{"formula": "Cs2TeBrClF4", "sg": "P-1", "xc": "r2SCAN meta-GGA", "atomic volume [Å³ per atom]": 28.1}
{"formula": "Zr8Ge8Sb2AsTe5", "sg": "Pmm2", "xc": "r2SCAN meta-GGA", "atomic volume [Å³ per atom]": 22.2}
{"formula": "Zr3Sc5La2C2N8", "sg": "Cm", "xc": "r2SCAN meta-GGA", "atomic volume [Å³ per atom]": 13.5}
{"formula": "Bi2NiPr", "sg": "P4/nmm", "xc": "r2SCAN meta-GGA", "atomic volume [Å³ per atom]": 25.7}
{"formula": "Hg3Y2Na2", "sg": "R-3m", "xc": "r2SCAN+rVV10", "atomic volume [Å³ per atom]": 25.0}
{"formula": "ZnRh2Co", "sg": "P4/mmm", "xc": "r2SCAN meta-GGA", "atomic volume [Å³ per atom]": 13.2}
{"formula": "AlScCoO4", "sg": "P2/m", "xc": "r2SCAN+U", "atomic volume [Å³ per atom]": 10.8}
{"formula": "TiLaF7", "sg": "P21", "xc": "r2SCAN meta-GGA", "atomic volume [Å³ per atom]": 15.8}